Calculated properties

Calculations on an ordered monolayer of the thiol C12H10S (R-SH → RS* + H*, R = biphenyl-4-yl, H* on a surface anion) on pristine AlN(10-10) (molecular coverage 2.59 nm⁻², 2 per periodic cell) with rev-vdW-DF2 yield an average number of molecule–surface bonds of 1.5 per molecule, a mean d(S_mol–Al_surf) of 2.27 Å and an adsorbate–substrate bond distance r(C–Al) of 2.31 Å. Calculations on a free-standing (100) film of 6 cation layers cut from polar orthorhombic (Pca21) HfO2 (polar axis c, with 2 HF taken up on each face per 25 Å² cell) with r2SCAN on r2SCAN+rVV10 geometries (remark: not checked against measurements; the bare film is only metastable) yield a ΔE_ads per HF vs. the bare slab (exothermic if negative) of -2.087 eV.